{"compound": "adsorption system of SF4 on hydroxylated Al2O3(0001) (α phase), 15.3 bridging OH nm^-2", "system": "0.73 intact molecules per nm²", "method": "ωB97M-V//r2SCAN+rVV10", "remark": "not checked against measurements", "adsorption energy E_ads (negative = exothermic) [eV]": -0.67}
{"compound": "Pca21-phase Hf0.5Zr0.5O2 with V on 12.5% and vacancies on 3.12% of the cation sites, the vacancies compensating the dopant charge", "system": "zero stress, single Zr14Hf13V4O64 SQS, single domain, axis 1 ∥ long axis, axis 3 ∥ P (fluorite reference)", "method": "r2SCAN+rVV10", "remark": "not checked against measurements", "stiffness tensor element c11 [GPa]": 160, "stiffness tensor element c22 [GPa]": 306, "stiffness tensor element c33 [GPa]": 312, "stiffness tensor element c23 [GPa]": 103, "stiffness tensor element c13 [GPa]": 45, "stiffness tensor element c12 [GPa]": 66}
{"compound": "half-cell reaction [Ni(OH)2(H2O)4]⁺ + H⁺ + e⁻ → [Ni(OH)(H2O)5]⁺ in water", "method": "PBE0-D3(BJ)/SMD//B3LYP-D4 with 12 explicit outer waters", "remark": "the method's mean absolute error on like measurements is 0.19 V", "standard electrode potential relative to the standard hydrogen electrode (SHE) [V]": 2.43}
{"compound": "gaseous ClO3F", "system": "name: fluorotrioxochlorine", "method": "B2GP-PLYP-D3(BJ)//ωB97X-D3(BJ)", "remark": "not checked against measurements", "first vertical ionization energy [eV]": 13.11, "adiabatic ionisation potential (AIP) [eV]": 13.02, "adiabatic electron affinity [eV]": 2.66, "vertical detachment energy (VDE) of the anion [eV]": 4.99}